Calculated properties

Formula, Space group, Theory, Result
Sn2BiRbCl8, P-1, r2SCAN+rVV10, mean Bader charge (Rb) 0.88 e; mean Bader charge (Bi) 1.78 e; mean Bader charge (Sn) 1.34 e; mean Bader charge (Cl) -0.67 e
RhMnTi2, Fm-3m, DFT-r2SCAN, mean Bader charge (Ti) 1.36 e; mean Bader charge (Mn) -0.75 e; mean Bader charge (Rh) -1.97 e
Ga2Pd3Sc2, C2/m, DFT-r2SCAN, mean Bader charge (Sc) 1.64 e; mean Bader charge (Pd) -1.08 e; mean Bader charge (Ga) -0.02 e
SnFeCu6S8, F-43m, DFT-r2SCAN, mean Bader charge (Cu) 0.62 e; mean Bader charge (Fe) 1.18 e; mean Bader charge (Sn) 1.55 e; mean Bader charge (S) -0.81 e
Ni9ScSb2, P4/mmm, DFT-r2SCAN, mean Bader charge (Sc) 1.51 e; mean Bader charge (Ni) -0.24 e; mean Bader charge (Sb) 0.33 e
In4Pt2PdBa, R-3m, DFT-r2SCAN, mean Bader charge (Ba) 1.26 e; mean Bader charge (Pd) -0.49 e; mean Bader charge (Pt) -1.20 e; mean Bader charge (In) 0.41 e
YAg2F6, Immm, DFT-r2SCAN, mean Bader charge (Ag) 1.08 e; mean Bader charge (Y) 2.41 e; mean Bader charge (F) -0.76 e
chromium niobate, Pbcn, r2SCAN+U, mean Bader charge (Cr) 1.90 e; mean Bader charge (Nb) 2.91 e; mean Bader charge (O) -1.20 e
Al2ZrMg, P4/mmm, DFT-r2SCAN, mean Bader charge (Mg) 1.50 e; mean Bader charge (Zr) 0.62 e; mean Bader charge (Al) -1.06 e
MoIr5, P-62m, DFT-r2SCAN, mean Bader charge (Mo) 1.18 e; mean Bader charge (Ir) -0.24 e
Sc4In2O9, P-3c1, DFT-r2SCAN, mean Bader charge (Sc) 2.10 e; mean Bader charge (In) 1.95 e; mean Bader charge (O) -1.37 e
BiBr11, P-1, r2SCAN+rVV10, mean Bader charge (Bi) 1.50 e; mean Bader charge (Br) -0.14 e
lithium hafnate, C2/c, DFT-r2SCAN, mean Bader charge (Li) 0.90 e; mean Bader charge (Hf) 2.65 e; mean Bader charge (O) -1.48 e
Fe3Mg4Yb4H22, P-43m, DFT-r2SCAN, mean Bader charge (Yb) 1.53 e; mean Bader charge (Mg) 1.68 e; mean Bader charge (Fe) 0.20 e; mean Bader charge (H) -0.61 e
YSc2CuAl3Ge2, Amm2, DFT-r2SCAN, mean Bader charge (Y) 1.53 e; mean Bader charge (Sc) 1.49 e; mean Bader charge (Cu) -2.23 e; mean Bader charge (Al) 0.76 e; mean Bader charge (Ge) -2.29 e
BaLaCl5, C2/c, r2SCAN+rVV10, mean Bader charge (Ba) 1.65 e; mean Bader charge (La) 2.13 e; mean Bader charge (Cl) -0.76 e
Bi4In3Ca, C2/m, r2SCAN+rVV10, mean Bader charge (Ca) 1.35 e; mean Bader charge (In) 0.10 e; mean Bader charge (Bi) -0.42 e
Cu3V4Sc2C3, C2/c, DFT-r2SCAN, mean Bader charge (Sc) 1.63 e; mean Bader charge (V) 1.21 e; mean Bader charge (Cu) -0.86 e; mean Bader charge (C) -1.84 e
Cr2Cs3Cl9, P63/mmc, r2SCAN+U+rVV10, mean Bader charge (Cs) 0.88 e; mean Bader charge (Cr) 1.64 e; mean Bader charge (Cl) -0.66 e
BiCaTlI6, P312, r2SCAN+rVV10, mean Bader charge (Tl) 0.63 e; mean Bader charge (Ca) 1.52 e; mean Bader charge (Bi) 1.22 e; mean Bader charge (I) -0.56 e
MnSi3P3, P21, DFT-r2SCAN, mean Bader charge (Mn) 0.51 e; mean Bader charge (Si) 1.27 e; mean Bader charge (P) -1.44 e
SnGaIn4, C2/m, DFT-r2SCAN, mean Bader charge (In) 0.07 e; mean Bader charge (Ga) -0.13 e; mean Bader charge (Sn) -0.14 e
AmSc2Ba3O9, P-3m1, DFT-r2SCAN, mean Bader charge (Ba) 1.58 e; mean Bader charge (Sc) 2.07 e; mean Bader charge (Am) 2.48 e; mean Bader charge (O) -1.26 e
YTlSiS4, P21/m, r2SCAN+rVV10, mean Bader charge (Tl) 0.71 e; mean Bader charge (Y) 2.05 e; mean Bader charge (Si) 2.71 e; mean Bader charge (S) -1.37 e
Sn2ZnAuCa2, P-6m2, DFT-r2SCAN, mean Bader charge (Ca) 1.41 e; mean Bader charge (Au) -1.21 e; mean Bader charge (Zn) -0.26 e; mean Bader charge (Sn) -0.68 e
Ca2Rh3CuGe4, P-4m2, DFT-r2SCAN, mean Bader charge (Ca) 1.43 e; mean Bader charge (Rh) -0.89 e; mean Bader charge (Cu) -0.10 e; mean Bader charge (Ge) -0.02 e
Y4Au3Al, Pmm2, DFT-r2SCAN, mean Bader charge (Y) 1.68 e; mean Bader charge (Au) -1.93 e; mean Bader charge (Al) -0.91 e
RuSbO4, P21/c, DFT-r2SCAN, mean Bader charge (Ru) 1.64 e; mean Bader charge (Sb) 3.02 e; mean Bader charge (O) -1.17 e
Hf4NS5, C2/m, DFT-r2SCAN, mean Bader charge (Hf) 2.01 e; mean Bader charge (N) -2.06 e; mean Bader charge (S) -1.20 e
ThPb3, Pm-3m, DFT-r2SCAN, mean Bader charge (Th) 1.55 e; mean Bader charge (Pb) -0.52 e
GaVSe3, P21/m, r2SCAN+rVV10, mean Bader charge (Ga) 1.07 e; mean Bader charge (V) 1.37 e; mean Bader charge (Se) -0.81 e
barium monogermanide, Cmcm, DFT-r2SCAN, mean Bader charge (Ba) 1.14 e; mean Bader charge (Ge) -1.14 e